Within r2SCAN+rVV10 with PBEsol's Born charges and ε∞, Al-doped rutile TiO₂ with 2 Al replacing Ti and 1 O vacancy per 16 formula units (film orientation: (110), biaxial strain: +2%, space group: Cm, configuration: lowest in energy found, axes: ideal rutile with a ≤ b, conditions: single domain, 0 K, fixed strain) (remark: this method missed its lab check; the rutile cell can't hold a distortion that may lower it; for one orientation of the dopants; the cell is polar, so this may be a frozen ferroelectric's response; undoped rutile TiO2 comes out much too soft) is found to have an avg. static dielectric constant κ of 185, a static dielectric constant perpendicular to the film of 51.8, an a-axis static dielectric constant of 177, a static relative permittivity along the b axis of 177 and a c-axis static κ of 200.

Within PBEsol, polar orthorhombic (Pca21) ZrO2 with S on 6.25% of the anion sites (Zr₃₂O₆₀S₄ supercell, zero stress) is found to have a direction-averaged clamped-strain static permittivity of 29.7, a static relative permittivity εr along the long axis a at constant strain of 25.1, an εb at fixed strain (static) of 30.2 and a static dielectric constant along the polar c axis at fixed strain of 33.9.

tetragonal (P42/nmc) HfO2 with Ni on 9.38% of the cation sites and compensating vacancies on 4.69% of the O sites (stress-free, one quasi-random Hf29Ni3O61 cell) was studied in r2SCAN (remark: the same calculation in r2SCAN+rVV10 missed its lab check; the tetragonal cell is distorted, and is tetragonal only on average), where its direction-averaged clamped-strain static permittivity equals 22.4, its smallest eigenvalue of the static εr tensor at zero strain change equals 21.2, its middle principal static relative permittivity at fixed strain equals 22.9 and its ε_max^S (static, largest principal value) equals 23.3.

Within r2SCAN+rVV10, ZrO₂ in the tetragonal P42/nmc phase with 3.12% calcium and 3.12% molybdenum substitution on the cation sublattice (relaxed lattice parameters and positions (zero stress), one Zr₃₀CaMoO₆₄ SQS, no configurational averaging) (remark: this method missed its lab check) is found to have a direction-averaged clamped-strain static permittivity of 41.1, a smallest eigenvalue of the static εr tensor at zero strain change of 20.5, a middle principal static relative permittivity at fixed strain of 49.1 and an ε_max^S (static, largest principal value) of 53.6.

Within PBEsol, anatase TiO2 with 1 Al for Ti and 1 interstitial H in 16 formula units (lowest arrangement found, stress-free, space group P1, the ideal anatase cell's axes a ≤ b, single domain at 0 K and fixed strain) (remark: the same calculation in r2SCAN+rVV10 missed its lab check) is found to have an avg. static dielectric constant κ of 46.5, an a-axis static dielectric constant of 55.5, a static relative permittivity along the b axis of 57.0 and a c-axis static κ of 27.0.

Within LDA, monoclinic HfO₂ (P21/c) alloyed with Ga and Ta at 12.5% and 12.5% of the metal sites, respectively (relaxed lattice parameters and positions (zero stress), one Hf₂₄Ga₄Ta₄O₆₄ SQS, no configurational averaging) is found to have a direction-averaged clamped-strain static permittivity of 19.0, a smallest eigenvalue of the static εr tensor at zero strain change of 15.9, a middle principal static relative permittivity at fixed strain of 19.7 and an ε_max^S (static, largest principal value) of 21.4.

anatase TiO₂ with 1 Ti replaced by Hf in a supercell of 8 formula units ((001) film at +2% biaxial strain, space group P2, the ideal anatase cell's axes a ≤ b, single domain at 0 K and fixed strain) was studied in r2SCAN+rVV10 with PBEsol's Born charges and ε∞ (remark: this method missed its lab check; the cell is polar, so this may be a frozen ferroelectric's response), where its avg. static dielectric constant κ equals 67.5, its static dielectric constant perpendicular to the film equals 31.4, its a-axis static dielectric constant equals 85.4, its static relative permittivity along the b axis equals 85.4 and its c-axis static κ equals 31.5.

tetragonal (P42/nmc) HfO₂ doped with 6.25 at.% Ce (cation basis) (Hf₃₀Ce₂O₆₄ SQS supercell, one configuration, matched to the polar phase's (001) plane at 0% biaxial strain, own lowest-energy orientation) was studied in r2SCAN+rVV10 (remark: this method missed its lab check; functionals disagree widely), where its direction-averaged clamped-strain static permittivity equals 86.3, its strain-clamped static relative permittivity normal to the film, fourfold axis perpendicular to the film normal equals 121.8, its smallest eigenvalue of the static εr tensor at zero strain change equals 18.1, its middle principal static relative permittivity at fixed strain equals 113.6 and its ε_max^S (static, largest principal value) equals 127.2.

Within PBEsol, t-phase (P42/nmc) Hf₀.₇₅Zr₀.₂₅O₂ with an uncompensated O-vacancy concentration of 4.69% of O sites (relaxed lattice parameters and positions (zero stress), one Hf₂₄Zr₈O₆₁ SQS, no configurational averaging) (remark: the same calculation in r2SCAN+rVV10 missed its lab check; functionals disagree widely) is found to have a direction-averaged clamped-strain static permittivity of 81.6, a smallest eigenvalue of the static εr tensor at zero strain change of 19.1, a middle principal static relative permittivity at fixed strain of 102.8 and an ε_max^S (static, largest principal value) of 122.9.

Pb-substituted anatase TiO₂ with 1 Pb on the Ti sublattice and 1 vacancy on the O sublattice per 12 f.u. (space group P1, lowest-energy configuration sampled, fully relaxed at zero pressure, a ≤ b in the parent anatase frame, single domain, strain held fixed, 0 K) was studied in LDA (remark: the same calculation in r2SCAN+rVV10 missed its lab check; the anatase cell is partly reconstructed), where its avg. static dielectric constant κ equals 33.5, its a-axis static dielectric constant equals 34.8, its static relative permittivity along the b axis equals 39.8 and its c-axis static κ equals 25.9.

Within HSE06, monoclinic (P21/c) Hf₀.₅Zr₀.₅O₂ with Al on 6.25% and Sc on 6.25% of cation sites and compensating vacancies on 3.12% of O sites (relaxed lattice parameters and positions (zero stress), one Hf₁₄Zr₁₄Al₂Sc₂O₆₂ SQS, no configurational averaging) is found to have a direction-averaged clamped-strain static permittivity of 18.2, a smallest eigenvalue of the static εr tensor at zero strain change of 15.6, a middle principal static relative permittivity at fixed strain of 18.9 and an ε_max^S (static, largest principal value) of 20.0.

Within r2SCAN+rVV10, monoclinic ZrO₂ of space group P21/c with a cation-site Ge fraction of 12.5%, dopants filling adjacent cation planes in sequence normal to the polar phase's b axis (Zr₂₈Ge₄O₆₄ supercell, zero stress) (remark: the monoclinic phase is strongly distorted) is found to have a direction-averaged clamped-strain static permittivity of 19.2, a smallest eigenvalue of the static εr tensor at zero strain change of 16.5, a middle principal static relative permittivity at fixed strain of 19.7 and an ε_max^S (static, largest principal value) of 21.3.